First-principles data

- isolated neutral Y–Nb atom pair, lowest state found, referenced to the free atoms: scalar-relativistic Hartree-Fock (remark: not checked against measurements) interaction energy (1.4 Å apart) 36.74 eV, interaction energy (1.5 Å apart) 23.98 eV, interaction energy (1.6 Å apart) 15.65 eV, interaction energy (1.8 Å apart) 6.902 eV, interaction energy (2 Å apart) 3.262 eV, interaction energy (2.2 Å apart) 1.397 eV
- isolated neutral B–Xe atom pair, lowest state found, referenced to the free atoms: scalar-relativistic ωB97M-V (remark: not checked against measurements) interaction energy (2.8 Å apart) 0.095 eV, interaction energy (3 Å apart) 0.022 eV